Calculated properties

At the DFT-HSE06 level, NaNCO [R3m] shows an electron effective mass m* of 0.65 m0.